A surface Si atom (bonded to 3 Co and 2 Si, and to Cl of the adsorbate; level with the adsorbate-free surface's top heavy atom) beside intact adsorbed MoOCl4 on CoSi₂(111) (bare, Si-Co-Si termination) (surface coverage 0.91 nm⁻²) was studied in PBEsol ΔSCF on r2SCAN+rVV10 geometries (remark: its lab check passed, but had no case like this; partly dissociated, with a bond stretched by over 18%; at best metastable, as a reacted form is lower), where its Si 2p3/2 binding energy (referenced to the Fermi level, calibrated to one measured line) equals 99.69 eV and its Si 2p3/2 CLS relative to the substrate component equals 0.11 eV.

A surface Si atom (bonded to Si and 2 Ge, and to Cl of the adsorbate; 0.7 Å below the adsorbate-free surface's top heavy atom) beside intact adsorbed SiMe3Cl on Si₀.₅Ge₀.₅(100)-p(2×2) (clean, asymmetric-dimer model) (surface coverage 0.82 nm⁻²) was studied in HSE06 ΔSCF on r2SCAN+rVV10 geometries (remark: its lab check passed, but had no case like this; one random arrangement of the alloy; at best metastable, as a reacted form is lower), where its Si 2p3/2 BE (vs. E_vac of the adsorbate-free surface, one-point calibration to experiment) equals 105.03 eV and its Si 2p3/2 CLS relative to the substrate component equals 0.81 eV.

A surface Si atom (bonded to 3 N, and to C of the adsorbate; 0.2 Å below the adsorbate-free surface's top heavy atom) beside intact adsorbed AlMe2(OiPr) on clean (0001) surface of β-Si₃N₄ (surface coverage 0.67 nm⁻²) was studied in HSE06 ΔSCF on r2SCAN+rVV10 geometries (remark: its lab check passed, but had no case like this; the surface is metastable, as it has a lower form; at best metastable, as a reacted form is lower), where its Si 2p3/2 BE (vs. E_vac of the adsorbate-free surface, one-point calibration to experiment) equals 106.47 eV and its Si 2p3/2 CLS relative to the substrate component equals -0.35 eV.

Within r2SCAN ΔSCF on r2SCAN+rVV10 geometries, a Si atom (bonded to 2 H and 2 I, and to N of the surface) of intact adsorbed SiH2I2 on adsorbate-free cubic-phase TaN(100) with structural distortion (surface coverage 0.65 nm⁻²) (remark: its lab check passed, but had no case like this; the thin slab distorts; the surface is metastable, as it has a lower form; the slab is probably too thin, so it may be 0.4 eV off; at best metastable, as a reacted form is lower) is found to have a Si 2p3/2 binding energy (referenced to the Fermi level, calibrated to one measured line) of 101.84 eV.

A Si atom (in Cl5Si2; bonded to 3 Cl and Si) of reacted Si2Cl6 (split into Cl5Si2 (on Cu) and Cl (on Cu)) on bare Cu(100) (coverage 0.99 per nm²) was studied in r2SCAN ΔSCF on r2SCAN+rVV10 geometries (remark: its lab check passed, but had no case like this; other products may be lower), where its Si 2p3/2 binding energy (referenced to the Fermi level, calibrated to one measured line) equals 102.26 eV.

A Si atom (in C3H9Si; bonded to 3 C, and to O of the surface) of reacted SiMe3Cl (split into C3H9Si (on O) and Cl (on W)) on W(110), with half a layer of O in threefold hollows (2×1) (coverage 0.88 per nm²) was studied in PBEsol ΔSCF on r2SCAN+rVV10 geometries (remark: its lab check passed, but had no case like this; other products may be lower), where its Si 2p3/2 binding energy (referenced to the Fermi level, calibrated to one measured line) equals 100.96 eV.

Within PBEsol ΔSCF on r2SCAN+rVV10 geometries, a surface Si atom (bonded to H and 3 Si, and to B of the adsorbate; level with the adsorbate-free surface's top heavy atom) beside intact adsorbed BH3 on Si(111), with one H on each top Si atom (coverage 0.87 per nm²) (remark: its lab check passed, but had no case like this) is found to have a Si 2p3/2 BE (vs. E_vac of the adsorbate-free surface, one-point calibration to experiment) of 104.96 eV and a Si 2p3/2 CLS relative to the substrate component of 0.83 eV.

Within r2SCAN ΔSCF on r2SCAN+rVV10 geometries, a Si atom (bonded to Ti of the surface) of intact adsorbed SiI4 on clean TiN(100) (surface coverage 0.86 nm⁻²) (remark: its lab check passed, but had no case like this; partly dissociated, with a bond stretched by over 18%; at best metastable, as a reacted form is lower) is found to have a Si 2p3/2 binding energy (referenced to the Fermi level, calibrated to one measured line) of 99.37 eV.

Within PBEsol ΔSCF on r2SCAN+rVV10 geometries, a surface Si atom (bonded to 2 Si and 4 Ti, and to O of the adsorbate; 0.1 Å below the adsorbate-free surface's top heavy atom) beside reacted SO2 (split into 2 × O (on Si and Ti) and S (on Si and Ti)) on clean C54 TiSi₂(001) surface (surface coverage 0.64 nm⁻²) (remark: its lab check passed, but had no case like this; the thin slab distorts; the surface is metastable, as it has a lower form; other products may be lower) is found to have a Si 2p3/2 binding energy (referenced to the Fermi level, calibrated to one measured line) of 100.00 eV and a Si 2p3/2 CLS relative to the substrate component of 0.84 eV.

A Si atom (in SiH; bonded to H, and to 3 Pd of the surface; one of 2 alike) of reacted Si2H6 (split into 2 × SiH (on Pd) and 4 × H (on Pd)) on clean (111) surface of palladium (surface coverage 0.95 nm⁻²) was studied in RPBE ΔSCF on r2SCAN+rVV10 geometries (remark: its lab check passed, but had no case like this; other products may be lower), where its Si 2p3/2 binding energy (referenced to the Fermi level, calibrated to one measured line) equals 99.60 eV.

Within HSE06 ΔSCF on r2SCAN+rVV10 geometries, a Si atom (in C3H9Si; bonded to 3 C, and to O of the surface) of reacted SiMe3Cl (split into C3H9Si (on O) and Cl (on Zr)) on monoclinic ZrO₂ with a fluorinated (001) face carrying bridging fluorine at an areal density of 7.5 nm⁻² (surface coverage 0.93 nm⁻²) (remark: its lab check passed, but had no case like this; other products may be lower) is found to have a Si 2p3/2 BE (vs. E_vac of the adsorbate-free surface, one-point calibration to experiment) of 106.29 eV.

Within PBEsol ΔSCF on r2SCAN+rVV10 geometries, a Si atom (in ClH2Si; bonded to 2 H and Cl, and to O of the surface) of the adsorbed product of the step O-H* + SiH2Cl2 → O-SiH2Cl* + HCl on hydroxylated anatase TiO₂(001) surface (4.7 terminal OH/nm²) (surface coverage 0.78 nm⁻²) (remark: its lab check passed, but had no case like this; the real surface's full reconstruction is left out; the product may have lower forms) is found to have a Si 2p3/2 BE (vs. E_vac of the adsorbate-free surface, one-point calibration to experiment) of 107.17 eV.

A Si atom (bonded to 2 H and 2 N) of intact adsorbed SiH2(NHtBu)2 on fluorinated monoclinic HfO2(-111), with 18.3 F per nm² (coverage 0.76 per nm²) was studied in r2SCAN ΔSCF on r2SCAN+rVV10 geometries (remark: its lab check passed, but had no case like this; the surface is metastable, as it has a lower form; a bond of the surface opens), where its Si 2p3/2 BE (vs. E_vac of the adsorbate-free surface, one-point calibration to experiment) equals 106.87 eV.

Within r2SCAN ΔSCF on r2SCAN+rVV10 geometries, a surface Si atom (bonded to O and 2 C, and to O of the adsorbate; 1.9 Å below the adsorbate-free surface's top heavy atom) beside reacted benzaldehyde (turned into C8H9O (with CH3 from the slab, on Si)) on a-SiO₂ with 2.1 OSiMe3/nm² and 2.1 OH/nm² (surface coverage 0.69 nm⁻²) (remark: its lab check passed, but had no case like this; one small patch, and a learned potential made the glass; the surface is metastable, as it has a lower form; other products may be lower) is found to have a Si 2p3/2 BE (vs. E_vac of the adsorbate-free surface, one-point calibration to experiment) of 106.48 eV, a Si 2p3/2 CLS relative to the substrate component of -1.91 eV, a Si 2p3/2 initial-state shift vs. the substrate line of -1.61 eV and a final-state contribution to the Si 2p3/2 core-level shift relative to the substrate peak of -0.30 eV.

Within RPBE ΔSCF on r2SCAN+rVV10 geometries, a Si atom (in C4H11NSi; bonded to H and N, and to O and Ru of the surface) of reacted SiH3(NEt2) (split into C4H11NSi (on O and Ru) and 2 × H (on Ru)) on Ru(0001), with a quarter layer of O in hcp hollows (2×2) (coverage 0.99 per nm²) (remark: its lab check passed, but had no case like this; other products may be lower) is found to have a Si 2p3/2 binding energy (referenced to the Fermi level, calibrated to one measured line) of 100.18 eV.

Within RPBE ΔSCF on r2SCAN+rVV10 geometries, a Si atom (bonded to 2 H, and to 4 Mo of the surface) of intact adsorbed SiH2 on clean (110) surface of molybdenum (surface coverage 0.89 nm⁻²) (remark: its lab check passed, but had no case like this; at best metastable, as a reacted form is lower) is found to have a Si 2p3/2 binding energy (referenced to the Fermi level, calibrated to one measured line) of 99.19 eV.

A Si atom (in SiH3; bonded to 3 H, and to O of the surface) of the adsorbed product of the step O-H* + SiH3(NiPr2) → O-SiH3* + HNiPr2 on 4H-SiC(0001), with one OH on each top Si atom (coverage 1.02 per nm²) was studied in PBEsol ΔSCF on r2SCAN+rVV10 geometries (remark: its lab check passed, but had no case like this; an idealized termination; the product may have lower forms), where its Si 2p3/2 BE (vs. E_vac of the adsorbate-free surface, one-point calibration to experiment) equals 106.20 eV and its Si 2p3/2 CLS relative to the substrate component equals 0.90 eV.

Within PBEsol ΔSCF on r2SCAN+rVV10 geometries, a Si atom (bonded to 2 H, and to 2 Ni and Si of the surface) of intact adsorbed SiH2 on bare (010) surface of NiSi (space group Pnma, b < a and b < c) (surface coverage 0.89 nm⁻²) (remark: its lab check passed, but had no case like this; the thin slab distorts; the surface is metastable, as it has a lower form; at best metastable, as a reacted form is lower; a bond of the surface opens) is found to have a Si 2p3/2 binding energy (referenced to the Fermi level, calibrated to one measured line) of 99.43 eV and a Si 2p3/2 CLS relative to the substrate component of -0.34 eV.

A Si atom (in C8H21N2Si; bonded to H and 2 N, and to O of the surface) of reacted SiH2(NHtBu)2 (split into C8H21N2Si (on Cu and O) and OH (with O from the slab, with no bond to the surface)) on clean Cu₂O(111) (surface coverage 0.81 nm⁻²) was studied in HSE06 ΔSCF on r2SCAN+rVV10 geometries (remark: its lab check passed, but had no case like this; another termination may be more stable; the surface is metastable, as it has a lower form; includes a rearrangement of the slab; other products may be lower), where its Si 2p3/2 BE (vs. E_vac of the adsorbate-free surface, one-point calibration to experiment) equals 107.09 eV.

Within PBEsol ΔSCF on r2SCAN+rVV10 geometries, a Si atom (in C5H16NSi2; bonded to N and 2 C, and to Pt of the surface) of reacted SiMe3(NHSiMe3) (split into C5H16NSi2 (on Pt) and CH3 (on Pt)) on clean (111) surface of platinum (surface coverage 0.94 nm⁻²) (remark: its lab check passed, but had no case like this; other products may be lower) is found to have a Si 2p3/2 binding energy (referenced to the Fermi level, calibrated to one measured line) of 100.07 eV.

Within RPBE ΔSCF on r2SCAN+rVV10 geometries, a Si atom (bonded to Cl and Si, and to Al of the surface) of intact adsorbed Si2Cl6 on clean (111) surface of aluminum (surface coverage 0.91 nm⁻²) (remark: its lab check passed, but had no case like this; partly dissociated, with a bond stretched by over 18%; at best metastable, as a reacted form is lower) is found to have a Si 2p3/2 binding energy (referenced to the Fermi level, calibrated to one measured line) of 101.03 eV.